Calculated properties

1. Sn₂Zr₃Se₈ [C2/m]: PBEsol modulus of rigidity (Hill average) 15.84 GPa, Young's modulus E in the Hill approximation 42.31 GPa, Poisson's ratio (Voigt–Reuss–Hill average) 0.336, polycrystalline P-wave velocity 3.440 km/s, speed of sound (shear waves, polycrystal) 1.710 km/s
2. PtPd₄AgAu₃ [Imm2]: PET-OMAD-S (machine-learned potential) modulus of rigidity (Hill average) 47.06 GPa, Young's modulus E in the Hill approximation 129.9 GPa, highest zone-center phonon frequency of the computed cell 183.0 1/cm, mixing energy relative to PtPd₄Ag₄ and PtPd₄Au₄ in the I4/mmm structure -4.466 meV per atom, Poisson's ratio (Voigt–Reuss–Hill average) 0.380, polycrystalline P-wave velocity 3.946 km/s
3. Zr₄CoAg [P4/mcc]: MACE-MPA-0 (machine-learned potential) modulus of rigidity (Hill average) 24.37 GPa, Young's modulus E in the Hill approximation 67.73 GPa, elastic constant C11 136.0 GPa, elastic constant C12 99.29 GPa, elastic constant C13 73.03 GPa, elastic constant C33 155.8 GPa
4. BaPdS₂ [Cmcm]: PET-OMat-S+D3(BJ) (machine-learned potential) modulus of rigidity (Hill average) 21.52 GPa, Young's modulus E in the Hill approximation 55.89 GPa, Poisson's ratio (Voigt–Reuss–Hill average) 0.298, polycrystalline P-wave velocity 3.838 km/s, speed of sound (shear waves, polycrystal) 2.057 km/s, Debye temperature from elastic wave velocities 233.5 K
5. YMnC₂ [P6₃/mmc]: PET-OMat-S (machine-learned potential) modulus of rigidity (Hill average) 104.2 GPa, Young's modulus E in the Hill approximation 244.6 GPa, elastic constant C11 209.0 GPa, elastic constant C12 31.89 GPa, elastic constant C13 91.54 GPa, elastic constant C33 341.8 GPa
6. MgCd4S3Se2 [R3m]: PET-MAD-S 1.6 (machine-learned potential) modulus of rigidity (Hill average) 16.39 GPa, Young's modulus E in the Hill approximation 44.71 GPa, elastic constant C11 80.91 GPa, elastic constant C12 43.14 GPa, elastic constant C13 38.69 GPa, elastic constant C33 89.81 GPa
7. Au6In2Bi3Sb [Pm]: PET-OMat-S (machine-learned potential) modulus of rigidity (Hill average) 14.39 GPa, Young's modulus E in the Hill approximation 40.41 GPa, highest zone-center phonon frequency of the computed cell 157.9 1/cm, mixing energy relative to Au₃InBi₂ and Au₃InSb₂ in the Cmcm structure -0.971 meV per atom, Poisson's ratio (Voigt–Reuss–Hill average) 0.404, polycrystalline P-wave velocity 2.729 km/s
8. ZrPtZn [P-62m]: PET-OMAD-S (machine-learned potential) modulus of rigidity (Hill average) 56.58 GPa, Young's modulus E in the Hill approximation 151.0 GPa, elastic constant C11 236.7 GPa, elastic constant C12 116.8 GPa, elastic constant C13 125.3 GPa, elastic constant C33 172.4 GPa
9. Mn3Ge [Pm-3n]: PET-OMat-S (machine-learned potential) modulus of rigidity (Hill average) 86.08 GPa, Young's modulus E in the Hill approximation 218.4 GPa, elastic constant C11 269.0 GPa, elastic constant C12 101.5 GPa, elastic constant C44 87.68 GPa, Poisson's ratio (Voigt–Reuss–Hill average) 0.269
10. Nb4MnFe5Al2 [Amm2]: PET-OMat-S (machine-learned potential) modulus of rigidity (Hill average) 87.06 GPa, Young's modulus E in the Hill approximation 225.0 GPa, highest zone-center phonon frequency of the computed cell 422.7 1/cm, mixing energy relative to Nb₂Mn₃Al and Nb₂Fe₃Al in the P63/mmc structure -0.285 meV per atom, Poisson's ratio (Voigt–Reuss–Hill average) 0.292, polycrystalline P-wave velocity 6.233 km/s
11. H4NI [P4/nmm]: LDA modulus of rigidity (Hill average) 10.87 GPa, Young's modulus E in the Hill approximation 26.93 GPa, elastic constant C11 33.83 GPa, elastic constant C12 14.59 GPa, elastic constant C13 8.13 GPa, elastic constant C33 27.46 GPa
12. Sr₃Ca₂Al₅Sn [P-6m2]: PET-OMat-S (machine-learned potential) modulus of rigidity (Hill average) 18.74 GPa, Young's modulus E in the Hill approximation 47.68 GPa, elastic constant C11 58.94 GPa, elastic constant C12 18.06 GPa, elastic constant C13 18.83 GPa, elastic constant C33 89.59 GPa